Simulation summary

[transition-state theory on HSE06-D3(BJ)//r2SCAN+rVV10] non-crystalline SiO2 with 4.1 surface OH groups per square nanometer, reaction [C11H19O2]* + RuO4 → [C11H19O2]O2RuO2* at a full inhibitor layer of 2,2,6,6-tetramethyl-3,5-heptanedione (enol) (bound by Hthd + OH* → C11H19O2* + H2O; 1.4 per nm²), less one molecule per cell,, lateral cell area 1.45 nm², under 10 Pa of gas (remark: not checked against measurements; an unconfirmed saddle; one patch of a glass that a learned potential made; the slab has a lower form; with estimated vibrations): Arrhenius activation energy at 250 °C, relative to the adsorbed state = 0.37 eV, log10 of the rate constant from the adsorbed state in s⁻¹ at 250 °C = 8.2, log10 of the forward rate per site in s⁻¹ at 250 °C, ignoring the reverse reaction = 1.7
[r2SCAN+rVV10] initially clean monoclinic ZrO2(-111) with 0.8 O atoms per nm² replaced by S, surface area of 1.33 nm² per cell: number of back bonds broken in the simulation cell = 0.0
[scalar-relativistic r2SCAN] pair of neutral V and Se atoms in vacuum, lowest electronic state found, relative to the separated-atom limit (remark: not checked against measurements; r2SCAN's free V atom has a configuration that isn't the lowest in CCSD(T)): interatomic potential energy U(r) at r = 0.9 Å = 175.6 eV, interatomic potential energy U(r) at r = 1 Å = 110.8 eV, interatomic potential energy U(r) at r = 1.1 Å = 69.84 eV, interatomic potential energy U(r) at r = 1.2 Å = 44.06 eV, interatomic potential energy U(r) at r = 1.3 Å = 27.78 eV, interatomic potential energy U(r) at r = 1.4 Å = 16.46 eV
[RPBE on rescaled r2SCAN geometries] Mo3Al (space group Pm-3n), free-standing 0.46 nm thick (111) film, 7 atomic layers, both faces Al-terminated, 300 K, current along [10-1] (remark: not checked against measurements): ballistic conductance per unit width = 2.48 G₀/nm, Sharvin conductance per unit cross section G_Sh/A = 0.410 ×10¹⁵ S/m², ballistic conductance per unit area normalised by its bulk value = 0.838, conductivity relative to bulk at the same constant relaxation time = 0.309
[LDA + Kubo-Greenwood on PBEsol geometries] amorphous solid AuAl2, prepared by melt quenching, static atoms (remark: the same calculation in r2SCAN missed its lab check on glasses; a learned potential made the glass): residual resistivity = 73.9 μΩ cm
[r2SCAN+rVV10] slab model of the monoclinic HfO2 (100) surface (P21/c, free-standing, 6 cation layers), with 1 × (3 O → 2 N) substitution on each surface per 27 Å² cell (remark: not checked against measurements): interlayer separation Δz between cation planes 1 and 2 (plane 1 on the higher-vacuum-level side) = 2.031 Å, interlayer separation Δz between cation planes 2 and 3 (plane 1 on the higher-vacuum-level side) = 2.764 Å, interlayer separation Δz between cation planes 3 and 4 (plane 1 on the higher-vacuum-level side) = 2.234 Å, interlayer separation Δz between cation planes 4 and 5 (plane 1 on the higher-vacuum-level side) = 2.787 Å, interlayer separation Δz between cation planes 5 and 6 (plane 1 on the higher-vacuum-level side) = 2.048 Å
[PBEsol] wurtzite AlN with Mg on 16.7% of the cation sites and Hf on 16.7% of the cation sites, (0001) film at -2% biaxial strain, one quasi-random Al32Mg8Hf8N48 cell (remark: the same calculation in r2SCAN+rVV10 missed its lab check): kt² = 10.7 %
[LAK] anyuiite (AuPb2), geometry optimized at the r²SCAN level: a-axis ρ₀λ figure of merit in the constant-mean-free-path approximation = 14.1 ×10⁻¹⁶ Ω m², (ρ₀λ)_c, constant mean free path = 16.9 ×10⁻¹⁶ Ω m², resistivity-mean free path product ρλ in the constant-λ approximation (from the orientationally averaged conductivity) = 14.9 ×10⁻¹⁶ Ω m²
[HSE06-D3(BJ)//r2SCAN+rVV10] non-crystalline Al2O3 with 7.2 surface OH groups per square nanometer, reaction O-H* + Hf(NMe2)4 → O-Hf(NMe2)3* + HNMe2 (Hf(NMe2)4 = tetrakis(dimethylamido)hafnium) at a full inhibitor layer of ethanol (bound by EtOH + OH* → C2H5O* + H2O; 5.4 per nm²), less one molecule per cell,, A = 1.11 nm² per cell (remark: not checked against measurements; one patch of a glass that a learned potential made; the slab has a lower form): reaction energy with the products still adsorbed, referenced to the separated reactants = -0.18 eV, ΔE_r for non-interacting reactants going to non-interacting products = 0.23 eV
[r2SCAN] Sb substituting for Si at the coincidence interface of tetragonal WSi2(110) with Si-terminated 3C-SiC(111), substituting on the most open Si site, one solute atom per 0.71 nm², matched at 4:9 surface cells, rotated by 0.2°, SiC strained by -1.7% and -2.5% (remark: not checked against measurements; an idealized interface, with no sites tried inside the SiC): segregation energy relative to a substitutional site in bulk WSi2 (negative = favorable segregation) = -1.71 eV
[ωB97M-V//ωB97X-D3(BJ)] gas-phase TaCl5(OH2) fragmenting into TaCl4(OH2) and atomic chlorine (remark: not checked against measurements): D_0 = 3.55 eV
[r2SCAN-D4//ωB97X-D3(BJ)] the gas-phase dissociation AlH2(NEtMe2) → AlH2 + NEtMe2 (remark: not checked against measurements): D_0 = 1.22 eV
[HSE06] Ge-I, Si_Ge–N_Ge center, net spin moment: 0 μB for charge +1, 1 μB for charge 0 (remark: such barriers missed their lab check, and real ones can be far lower): hole capture barrier E_b (classical, CCD, initial charge state q = 0) = 0.09 eV, Marcus activation energy for hole capture by the defect in charge state 0 = 0.02 eV
[LAK on r2SCAN geometries] Fd-3m Si_(1−x)As_x with x = 0.781% (3.9×10²⁰ substitutional As atoms per cm³), non-SOC calculation, ordered array of neutral impurities, host at its undoped r2SCAN lattice constants (remark: not checked against measurements): shift of the valence band maximum on doping, referenced to the host atomic cores = -0.025 eV, valence-band-edge spectral weight after doping = 99 %, As contribution to the valence band maximum = 0.6 %, CBM shift upon doping, with host-core alignment = -0.042 eV, CBM spectral weight = 95 %, arsenic character of the conduction band edge = 3.0 %
[r2SCAN with semicore states] non-crystalline Ga-Zn oxide of metal composition Ga:Zn = 1:5, O atom (bonded to 2 Ga and 2 Zn at 1.93 to 2.12 Å), defect-free, melt-quenched sample 2 (remark: such values missed their lab check; a learned potential made the glass): ¹⁷O quadrupole coupling C_Q (eQV_zz/h) = 2.46 MHz
[r2SCAN] Ir (space group Fm-3m), point defect v_Ir, larger 256-site supercell (remark: this method missed its lab check on diffusion in compounds, but not in pure metals): formation energy = 1.62 eV
[r2SCAN+rVV10] polar orthorhombic (Pca21) Hf0.5Zr0.5O2 with Ti on 6.25% of the cation sites, (111) film at -2% biaxial strain, one quasi-random Hf15Zr15Ti2O64 cell: mean BEC of Ti = 5.19 e, mean BEC of Hf = 5.27 e, mean BEC of Zr = 5.36 e, mean BEC of O = -2.65 e
[LAK on r2SCAN geometries] amorphous In-Ga-Zn oxide (In:Ga:Zn = 1:4:1), Zn atom (bonded to 5 O; 2.45 Å from the defect) at interstitial H (charge +1; as a hydroxyl; nearest metals Ga at 2.3 Å, Zn at 2.5 Å, Ga at 2.5 Å, Ga at 2.5 Å and Zn at 2.8 Å) (remark: such values missed their lab check; a learned potential made the glass): ⁶⁷Zn quadrupolar coupling constant C_Q = 9.2 MHz
[r2SCAN] V_N in a TiN(001)/m-ZrO2(010)/TiN(001) stack, in the interfacial atomic layer of the electrode at interface 1, 5 Ti nearest neighbours, areal density 9.2×10¹³ cm⁻² (remark: one site in one model): shortest Ti–Ti interatomic distance across the vacancy = 3.08 Å
[r2SCAN] diamond cubic Si (space group Fd-3m), point defect Ta_i, net spin moment: 2 μB for charge +1, 1 μB for charge 0 (remark: the spin is unsure; such values missed their lab check): Franck–Condon energy E_FC in final charge state +1, from the ground-state geometry of initial charge state 0 = 0.07 eV, S_HR in charge state +1, from the geometry of charge state 0 = 2.9, effective vibrational quantum ħΩ at charge +1 along the generalized coordinate Q between charge states +1 and 0 = 24 meV, Franck–Condon energy E_FC in final charge state 0, from the ground-state geometry of initial charge state +1 = 0.07 eV, S_HR in charge state 0, from the geometry of charge state +1 = 2.8, effective vibrational quantum ħΩ at charge 0 along the generalized coordinate Q between charge states +1 and 0 = 24 meV
[r2SCAN] amorphous In-Ga-Zn-O (In:Ga:Zn = 2:3:1), O atom (bonded to 2 Ga and 1 Zn; 3.96 Å from the defect) at an O vacancy (charge 0; the missing O was bonded to 2 In and 1 Ga; nearest metals In at 2.2 Å, In at 2.3 Å, Ga at 2.9 Å, In at 3.0 Å and Zn at 3.4 Å) (remark: not checked against measurements; a learned potential made the glass; it may ionize in a larger cell; with the core hole its sign may differ): initial-state oxygen 1s core-electron binding energy minus its mean value in the film without defects = -0.38 eV, initial-state O 1s core-level binding energy shift relative to the same atom in the defect-free structure = 0.18 eV
[PBE0-D3(BJ)//ωB97X-D3(BJ)] gaseous AlMePh, name: methyl(phenyl)aluminium (remark: not checked against measurements): vertical ionization energy = 6.99 eV, IP_ad = 6.11 eV, electron affinity (vertical) = 0.66 eV, EA_adiab = 1.01 eV, anion vertical electron detachment energy (VEDE) = 1.30 eV
[LAK ΔSCF on r2SCAN geometries] amorphous In-Ga-Zn-O (In:Ga:Zn = 3:1:2), Ga atom (neighbours O at 1.83, 1.83, 1.88 and 1.90 Å; nearest metal In at 3.01 Å), defect-free, melt-quenched sample 7 (remark: not checked against measurements; a learned potential made the glass): XPS chemical shift ΔE_b of the Ga 2p level relative to its mean in the defect-free film = 0.02 eV
[PBEsol] Ge/Rh(111) surface alloy with 0.25 ML Ge in the top layer (remark: the added element's arrangement is assumed): E_d − E_F (outermost-layer Rh atoms) = -1.76 eV